Rh2CoSe3S in R-3m by r2SCAN -> CoRh2S4–CoRh2Se4 mixing energy (Fd-3m endmembers as reference) 9.391 meV per atom
CoRh2SeS3 in R-3m by SevenNet-0 (machine-learned potential) (remark: doubtful: the cell and its end members may not have kept one structure) -> CoRh2S4–CoRh2Se4 mixing energy (Fd-3m endmembers as reference) 7.492 meV per atom
Rh2CoSe2S2 in Imma by PBEsol (remark: doubtful: the cell and its end members may not have kept one structure) -> CoRh2S4–CoRh2Se4 mixing energy (Fd-3m endmembers as reference) 12.42 meV per atom